DFT results

Compound	Symmetry	Method	Result
O3-sodium cobalt oxide	-	r2SCAN+U	n-type DOS effective mass 4.4 mₑ; effective density of states at the conduction band edge at 300 K 2.3e+20 per cm³; gap to the next-higher conduction band 0.68 eV; hole effective mass m_h* 3.2 mₑ; hole density-of-states effective mass 11 mₑ; N_V (300 K) 8.8e+20 per cm³
C2HAg2ClN2S2	P21/c	r2SCAN+rVV10	n-type DOS effective mass 8.5 mₑ; effective density of states at the conduction band edge at 300 K 6.2e+20 per cm³; gap to the next-higher conduction band 0.00 eV; hole effective mass m_h* 3.1 mₑ; hole density-of-states effective mass 3.3 mₑ; N_V (300 K) 1.5e+20 per cm³
CsScNpS5	Cmcm	r2SCAN+rVV10	n-type DOS effective mass 9.1 mₑ; effective density of states at the conduction band edge at 300 K 6.9e+20 per cm³; separation between the lowest conduction band and the next one of the same spin 0.00 eV; ΔE from CBM to opposite-spin CBM 0.83 eV; hole effective mass m_h* 0.65 mₑ; hole density-of-states effective mass 0.70 mₑ
PtRhSbO6	P-31c	r2SCAN	n-type DOS effective mass 5.7 mₑ; effective density of states at the conduction band edge at 300 K 3.4e+20 per cm³; gap to the next-higher conduction band 0.00 eV; hole effective mass m_h* 2.4 mₑ; hole density-of-states effective mass 3.6 mₑ; N_V (300 K) 1.7e+20 per cm³
LaCoO3 (lanthanum cobalt oxide)	C2/c	r2SCAN+U	n-type DOS effective mass 1.4 mₑ; effective density of states at the conduction band edge at 300 K 4e+19 per cm³; gap to the next-higher conduction band 0.12 eV; hole effective mass m_h* 3.1 mₑ; hole density-of-states effective mass 4.3 mₑ; N_V (300 K) 2.2e+20 per cm³
RbCoZnH6	P312	r2SCAN	n-type DOS effective mass 2.9 mₑ; effective density of states at the conduction band edge at 300 K 1.3e+20 per cm³; gap to the next-higher conduction band 1.71 eV; hole effective mass m_h* 7.5 mₑ; hole density-of-states effective mass 7.0 mₑ; N_V (300 K) 4.6e+20 per cm³
ZnAl2Se4	Pm	r2SCAN+rVV10	n-type DOS effective mass 0.19 mₑ; effective density of states at the conduction band edge at 300 K 2.2e+18 per cm³; gap to the next-higher conduction band 0.41 eV; hole effective mass m_h* 0.92 mₑ; hole density-of-states effective mass 2.0 mₑ; N_V (300 K) 7.1e+19 per cm³
LiTbS2	R-3m	r2SCAN	n-type DOS effective mass 1.2 mₑ; effective density of states at the conduction band edge at 300 K 3.2e+19 per cm³; gap to the next-higher conduction band 3.12 eV; hole effective mass m_h* 0.96 mₑ; hole density-of-states effective mass 2.7 mₑ; N_V (300 K) 1.1e+20 per cm³
NaAgGeBr4	Imma	r2SCAN+rVV10	n-type DOS effective mass 0.91 mₑ; effective density of states at the conduction band edge at 300 K 2.2e+19 per cm³; gap to the next-higher conduction band 0.74 eV; hole effective mass m_h* 1.7 mₑ; hole density-of-states effective mass 2.2 mₑ; N_V (300 K) 8e+19 per cm³
ErPtF7	P21/c	r2SCAN	n-type DOS effective mass 8.7 mₑ; effective density of states at the conduction band edge at 300 K 6.4e+20 per cm³; gap to the next-higher conduction band 0.00 eV; hole effective mass m_h* 7.5 mₑ; hole density-of-states effective mass 13 mₑ; N_V (300 K) 1.2e+21 per cm³
Tl2TiSb2Se6	C2/m	r2SCAN+rVV10	n-type DOS effective mass 9.7 mₑ; effective density of states at the conduction band edge at 300 K 7.6e+20 per cm³; gap to the next-higher conduction band 0.00 eV; hole effective mass m_h* 0.21 mₑ; hole density-of-states effective mass 0.27 mₑ; N_V (300 K) 3.5e+18 per cm³
BaCaPI	R3m	r2SCAN+rVV10	n-type DOS effective mass 1.2 mₑ; effective density of states at the conduction band edge at 300 K 3.2e+19 per cm³; gap to the next-higher conduction band 1.79 eV; hole effective mass m_h* 3.9 mₑ; hole density-of-states effective mass 6.9 mₑ; N_V (300 K) 4.5e+20 per cm³